Computed values

r²SCANh predicts that Li2MgGeO4 [No. 31] has a net moment of 0.00 μB per atom.

r2SCAN predicts that YNiAl2Si [No. 65] has a density of 4.29 g/cm³, an energy above competing phases of 140 meV/atom, a cohesive energy of 4.69 eV/atom and a states at Fermi level of 0.58 per eV per atom.

an optimally tuned hybrid (PBE-based) gives tetragonal BiOI a tuned share of exact exchange at short range of 34.4 % and a spread of the Wannier function that it's tuned on of 3.27 Å².

G₀W₀@r²SCAN predicts that vacancy-ordered double perovskite Cs2ZrBr6 [No. 225] has a theoretical excess of the least direct gap over the band gap by G0W0, before the exciton of 0.02 eV.

r2SCAN gives KMn(CO3)F [No. 188] an energy of formation of -2.11 eV per atom.

rev-vdW-DF2 gives Cs3ScBr6 [No. 148] a density of 3.76 g/cm³ and an energy above competing phases of 41 meV/atom.

r²SCAN+rVV10 predicts that K2BiAs [No. 19] has a density of 4.27 g/cm³, an energy above competing phases of 10 meV/atom and a cohesive energy of 2.39 eV/atom.

PBE gives Cs3CuO3 [R3] an energy of formation of -0.94 eV per atom.

PBE predicts that Sc2Te [No. 164] has a volume of 26.3 Å³ per atom.

r2SCAN gives ScPdSi [No. 189] an energy of formation of -1.00 eV per atom.

r²SCAN+rVV10 predicts that V2H(PO4) [No. 141] has a net moment of 0.00 μB per atom.

r2SCAN gives Gd2HgO4 [No. 12] an energy of formation of -2.81 eV per atom.

HSE06 predicts that Rb2TlInF6 [No. 225] has a theoretical band gap of 5.07 eV.

a switching path (energies and Berry phases in r²SCAN+rVV10) predicts that KCuF4 [No. 36] has an ideal switching field of 10.4 MV/cm.

r²SCAN+U predicts that Tl7Mn2F11 [No. 12] has a volume of 18.5 Å³ per atom.

r²SCAN+U+rVV10 predicts that Fe2Si2O5(OH)4 [No. 1] has a density of 3.06 g/cm³ and an energy above competing phases of 35 meV/atom.

r²SCAN+rVV10 gives beta-K2AgF4 an energy of formation of -2.32 eV per atom.

r2SCAN predicts that ScRh3B [No. 25] has a density of 8.79 g/cm³, an energy above competing phases of 47 meV/atom, a cohesive energy of 6.06 eV/atom and a states at Fermi level of 0.62 per eV per atom.

r2SCAN predicts that ScNb3B8 [No. 191] has an energy of formation of -0.86 eV per atom.

PBE predicts that TiBF [No. 63] has a net moment of 0.00 μB per atom.

r2SCAN predicts that SrEu(CO3)2 [R3m] (remark: the magnetic order is undecided) has a largest atomic moment of 6.78 μB, a magnetisation of 0.64 T and a lead of parallel spins over the best other order of 1 meV per magnetic atom.

r2SCAN gives TiMoF6 [No. 14] (remark: the magnetic order is undecided) a largest atomic moment of 1.69 μB, a magnetisation of 0.00 T and a lead of parallel spins over the best other order of -1 meV per magnetic atom.

PBE predicts that hP12-WB2 has an energy of formation of -0.34 eV per atom.

PBE predicts that LiMnF4 [No. 14] has a net moment of 0.00 μB per atom.